Calculated properties

When a Ga atom (bonded to 4 O; 3.27 Å from the defect) at an O vacancy holding one H (charge +1; as H on metal; the missing O was bonded to 3 In and 1 Ga; nearest metals Ga at 1.9 Å, In at 2.2 Å, In at 2.4 Å, In at 2.6 Å and Ga at 3.6 Å) in amorphous InGaZnO4 is calculated with HSE06 on r2SCAN geometries (remark: such values missed their lab check; a learned potential made the glass), the NQCC C_Q for Ga-71 is 13.0 MHz.